First-principles data

We ran GGA-PBEsol on YGa4AlAs6 (P3m1, #156) and found that its formation energy from the elements is -0.38 eV per atom. We ran BEEF-vdW on Si3Se4 (C2/m, #12) (remark: doubtful: it includes the strain energy of another functional's geometry) and found that its formation energy from the elements is 0.01 eV per atom. When TiVNi6 (Cmmm, #65) is calculated with r2SCAN+rVV10, the formation energy from the elements is -0.32 eV per atom. We ran DFT-LDA on In2SnF4 (I4/mmm, #139) and found that its formation energy from the elements is -2.03 eV per atom. We ran DFT-LDA on Sr2NiGe (R3m, #160) and found that its formation energy from the elements is -0.44 eV per atom. When SrCoO6I (P312, #149) is calculated with r2SCAN+rVV10, the formation energy from the elements is -1.52 eV per atom. When CaZn2Ag2 (I4/mmm, #139) is calculated with WC (remark: doubtful: it includes the strain energy of another functional's geometry), the formation energy from the elements is -0.21 eV per atom. We ran GGA-PBEsol on D022 TaPt3 and found that its formation energy from the elements is -0.73 eV per atom. We ran GGA-PBEsol on Sr2Ag3 (Immm) and found that its formation energy from the elements is -0.26 eV per atom. We ran PET-OMAD-S (machine-learned potential) on Pb4S3Te (C2/m, #12) and found that its formation energy from the elements is -0.48 eV per atom. When CdPbSe2 (C2/m, #12) is calculated with rev-vdW-DF2, the formation energy from the elements is -0.53 eV per atom. When MgCu2HfTe4 (I-42m, #121) is calculated with PET-MAD-S 1.6 (machine-learned potential), the formation energy from the elements is -0.53 eV per atom.